Calculated properties

ScBi2FeO6 (space group R3), +2% biaxial strain in the (0001) plane, other dimensions held by PBEsol+U => net magnetic moment 0.50 μB/atom
LaMn2Si2 (space group I4/mmm), +3% biaxial strain in the (001) plane by revPBE => net magnetic moment 0.72 μB/atom; vs lab value: unstrained LaMn2Si2 (ThCr2Si2 type, I4/mmm): saturation moment per atom = 0.616 μB (powder, 4.2 K, at 20 kOe, Faraday method)
Sr2Fe7F18 (space group P-1) by r2SCAN meta-GGA => net magnetic moment 0.15 μB/atom
TiScAl2O6 (space group R3) by revPBE => net magnetic moment 0.10 μB/atom
CrNbO4 (space group I-4m2), +3% biaxial strain parallel to (001), zero out-of-plane strain by DFT-LDA => net magnetic moment 0.49 μB/atom
RhCoAl2 (space group P4/mmm) by AM05 => net magnetic moment 0.00 μB/atom
MnCoB8 (space group P2/m), +3% (001) biaxial strain by vdW-DF-cx => net magnetic moment 0.06 μB/atom
ReRu2Si (space group Fm-3m) by DFT (PBE) => net magnetic moment 0.37 μB/atom